DFT results

The reaction Si-O + H2 → Si-H + H-O of one molecule with one Si-O bond in bond-switch-generated a-SiO2 of normal density (minimum from a search over such bonds) was studied in r2SCAN+rVV10 (remark: barely checked against measurements; the glass is a bond-switching model; probably about 0.2 eV too low, to judge by coupled cluster on molecules; the attacked bond doesn't fully break), where its energy of the activated complex relative to the free gas and the bare glass equals 1.85 eV.